Formula, Space group, System, Method, "ΦBn (Si(111) contact, r2SCAN with HSE06 band edges) [eV]", Hole Schottky barrier at the interface with silicon (111) from r2SCAN using HSE06 band edges [eV]
cobalt silicide (Co8Si), I4/mmm, "partner: Si(111), face: (3 0 1)", r2SCAN with HSE06's edges, 0.55, 0.59